First-principles data

YCuZnAl (R3m), at the lattice parameters of CaCuZnAl
functional: DFT (PBEsol)
ρ_ab (phonon-limited, 300 K): 22.69 micro-ohm cm
c-axis resistivity due to electron-phonon scattering at room temperature: 50.77 micro-ohm cm
electron-phonon interaction constant lambda: 0.523
electronic mean free path at room temperature: 5.859 nm

SrAg₅Zn (I4̄m2)
functional: SCAN
remark: doubtful: it includes the strain energy of another functional's geometry
E_f: -0.15 eV/atom

LaRuGeN (P4/nmm)
functional: HSE06 hybrid DFT
elastic stiffness constant C33: 266.6 GPa
elastic stiffness constant C44: 71.99 GPa
ν (Hill average): 0.327
longitudinal wave velocity of the polycrystalline aggregate: 5.290 km s⁻¹
v_t (polycrystal): 2.682 km s⁻¹
θ_D^el: 345.8 K

BaCuGe₃ (I4mm)
functional: DFT (PBEsol)
density of states N(E) averaged over approximately E_F ± 0.2 eV: 0.206 states/eV per atom
G_VRH: 40.51 GPa
Young's modulus (Voigt–Reuss–Hill average): 101.9 GPa
elastic stiffness constant C11: 109.1 GPa
elastic stiffness constant C12: 61.59 GPa
elastic stiffness constant C13: 43.80 GPa

Sn₈SSe₆Te (Cmmm), at the lattice parameters of Pb₈SSe₆Te
functional: r2SCAN meta-GGA
⟨d_NN⟩: 3.047 Å
Sn-site bond length averaged over the 6 nearest neighbours: 3.100 Å

SrCaSe4 (P2/c)
functional: DFT (PBEsol)
direction-averaged hole mass m_h (harmonic mean): 0.482 m₀

CaPS₃ (R3̄)
functional: SCAN
remark: doubtful
direction-averaged hole mass m_h (harmonic mean): 1.570 m₀

VAu₃ (P4/nmm)
functional: MACE-MPA-0 (machine-learned potential)
remark: doubtful: it relaxed to a cell whose proportions differ from the given one's by over 8%
E_f: 0.02 eV/atom